DFT-PBEsol run on orthorhombic Ca2Si (Pnma), +3.6% shear strain between [100] and [010] finished: mean nearest-neighbour (NN) spacing = 2.987 Å, shortest center-to-vertex distance in the Ca coordination polyhedron = 2.938 Å, largest Ca–ligand distance in the first coordination shell = 3.263 Å
DFT-PBEsol run on SbCl3, sheet finished: mean nearest-neighbour (NN) spacing = 2.659 Å, z_max − z_min of the atomic positions = 3.058 Å, a-axis lattice constant = 6.765 Å, mean distance between the antimony site and the 6 closest atoms = 2.659 Å
rev-vdW-DF2 run on In1 Pb1 Se1 (R-3m), on the lattice of InPbTe finished: mean nearest-neighbour (NN) spacing = 2.843 Å, mean distance between the selenium site and the 3 closest atoms = 2.791 Å
DFT-PBE run on Cd1 Mn1 S2 (P3m1), on the lattice of CdMnSe2 finished: mean nearest-neighbour (NN) spacing = 2.573 Å, mean distance between the sulfur site and the 4 closest atoms = 2.624 Å
DFT-PBEsol run on wurtzite beryllium selenide (P6_3mc), +3% biaxial strain in the (0001) plane, other dimensions held finished: mean nearest-neighbour (NN) spacing = 2.250 Å, shortest center-to-vertex distance in the Be coordination polyhedron = 2.250 Å, largest Be–ligand distance in the first coordination shell = 2.274 Å
DFT-PBEsol run on GaAl6N7 (R3m), +3% biaxial strain in the (0001) plane, other dimensions held finished: mean nearest-neighbour (NN) spacing = 1.919 Å, shortest center-to-vertex distance in the Ga coordination polyhedron = 1.965 Å, largest Ga–ligand distance in the first coordination shell = 1.975 Å
DFT-PBE run on Cd4 Ge1 O12 Si1 Sn2 (R3), on the lattice of Zn4Sn2SiGeO12 finished: mean nearest-neighbour (NN) spacing = 1.908 Å, mean distance between the cadmium site and the 3 closest atoms = 2.130 Å
DFT-PBEsol run on In2 N7 Sc5 (C2/m), +1.6% biaxial strain in the (010) plane, other dimensions held finished: mean nearest-neighbour (NN) spacing = 2.252 Å, shortest center-to-vertex distance in the Sc coordination polyhedron = 2.221 Å, largest Sc–ligand distance in the first coordination shell = 2.307 Å
DFT-PBEsol run on cubic yttrium oxide (Ia-3), -3% biaxial strain in the (001) plane, other dimensions held finished: mean nearest-neighbour (NN) spacing = 2.189 Å, shortest center-to-vertex distance in the Y coordination polyhedron = 2.183 Å, largest Y–ligand distance in the first coordination shell = 2.293 Å
DFT-PBEsol run on Fe2 Mn1 Ni9 (P4/mmm), +3% biaxial strain in the (110) plane, other dimensions held finished: mean nearest-neighbour (NN) spacing = 2.472 Å, shortest center-to-vertex distance in the Fe coordination polyhedron = 2.472 Å, largest Fe–ligand distance in the first coordination shell = 2.546 Å
DFT-PBEsol run on K1 Lu1 Te2 (I4/mcm), on the lattice of LuTlTe2 finished: mean nearest-neighbour (NN) spacing = 3.062 Å, mean distance between the potassium site and the 14 closest atoms = 3.756 Å
DFT-PBEsol run on LuBiAl2O6 (Fm-3m), on the lattice of LuYAl2O6 finished: mean nearest-neighbour (NN) spacing = 1.980 Å, mean distance between the bismuth site and the 12 closest atoms = 2.586 Å
DFT-PBEsol run on Ir3 Ru1 Si8 (C2/m), on the lattice of RuCo3Si8 finished: mean nearest-neighbour (NN) spacing = 2.320 Å, mean distance between the iridium site and the 8 closest atoms = 2.343 Å
DFT-PBEsol run on Hg4 Se3 Te1 (P3m1), on the lattice of Cd4Se3Te finished: mean nearest-neighbour (NN) spacing = 2.654 Å, mean distance between the mercury site and the 4 closest atoms = 2.675 Å
DFT-PBEsol run on lead selenide, nanosheet, +2% biaxial strain in its plane finished: mean nearest-neighbour (NN) spacing = 2.769 Å, z_max − z_min of the atomic positions = 2.821 Å, shortest center-to-vertex distance in the Pb coordination polyhedron = 2.769 Å, largest Pb–ligand distance in the first coordination shell = 3.118 Å
DFT-PBEsol run on H2 O4 Si1 Zn1 (Pm), on the lattice of H2CdSiO4 finished: mean nearest-neighbour (NN) spacing = 1.404 Å, mean distance between the zinc site and the 14 closest atoms = 2.495 Å
DFT-PBE run on O8 Si3 Sn1 (Cmmm), +2% biaxial strain in the (001) plane, other dimensions held finished: mean nearest-neighbour (NN) spacing = 1.828 Å, shortest center-to-vertex distance in the O coordination polyhedron = 1.781 Å, largest O–ligand distance in the first coordination shell = 2.220 Å
DFT-PBEsol run on Cl1 Cr1 P1, nanosheet, +1% uniaxial strain in its plane, at right angles to a shortest lattice vector finished: mean nearest-neighbour (NN) spacing = 2.335 Å, z_max − z_min of the atomic positions = 2.563 Å, shortest center-to-vertex distance in the P coordination polyhedron = 2.245 Å, largest P–ligand distance in the first coordination shell = 2.246 Å, transverse in-plane strain ε_trans = -0.238 %
DFT-PBEsol run on Hf1 S4 Zr1, nanosheet, +1.5% biaxial strain in its plane finished: mean nearest-neighbour (NN) spacing = 2.548 Å, z_max − z_min of the atomic positions = 2.841 Å, shortest center-to-vertex distance in the Zr coordination polyhedron = 2.559 Å, largest Zr–ligand distance in the first coordination shell = 2.563 Å
DFT-PBEsol run on Al1 N2 Sc1 (P4/mmm), +1.6% biaxial strain in the (100) plane, other dimensions held finished: mean nearest-neighbour (NN) spacing = 2.162 Å, shortest center-to-vertex distance in the Sc coordination polyhedron = 2.162 Å, largest Sc–ligand distance in the first coordination shell = 2.189 Å
PBE+D3(BJ) run on antimony sulfoiodide (Pnma), +1.5% shear strain between [010] and [100] finished: mean nearest-neighbour (NN) spacing = 2.707 Å, shortest center-to-vertex distance in the I coordination polyhedron = 3.112 Å, largest I–ligand distance in the first coordination shell = 3.128 Å
DFT (r2SCAN) run on Pd2GeSi (P21/m), +4.5% shear strain between [001] and [100] finished: mean nearest-neighbour (NN) spacing = 2.472 Å, shortest center-to-vertex distance in the Pd coordination polyhedron = 2.470 Å, largest Pd–ligand distance in the first coordination shell = 3.111 Å
DFT-PBE run on cubic CsO4Cl, +3.6% biaxial strain in the (111) plane, other dimensions held finished: mean nearest-neighbour (NN) spacing = 1.801 Å, shortest center-to-vertex distance in the Cs coordination polyhedron = 3.470 Å, largest Cs–ligand distance in the first coordination shell = 3.524 Å
DFT (r2SCAN) run on Hf1 N2 Zr1 (P-6m2), -3% uniaxial strain along [0001], other dimensions held finished: mean nearest-neighbour (NN) spacing = 2.247 Å, shortest center-to-vertex distance in the N coordination polyhedron = 2.236 Å, largest N–ligand distance in the first coordination shell = 2.269 Å